First-principles data

Calculations on Zr₄W₂Re₇ (space group R3̄m, #166) with DFT-r2SCAN yield an energy of formation of -0.30 eV per atom.